{"compound": "amorphous SiO2 with 4.1 OH per nm²", "system": "reaction O-H* + Mo(NMe2)4 → O-Mo(NMe2)3* + HNMe2 (Mo(NMe2)4 = tetrakis(dimethylamido)molybdenum) at a full inhibitor layer of acetic acid (bound by AcOH + OH* → C2H3O2* + H2O; 3.4 per nm²), 1.45 nm² cell, gas at 10 Pa", "method": "transition-state theory on HSE06-D3(BJ)//r2SCAN+rVV10", "remark": "not checked against measurements; from a constrained structure, not a true saddle; one patch of a glass that a learned potential made; the slab has a lower form; with estimated vibrations", "log10 of the rate constant of the reaction from the adsorbed state in s⁻¹ (250 °C)": 2.2}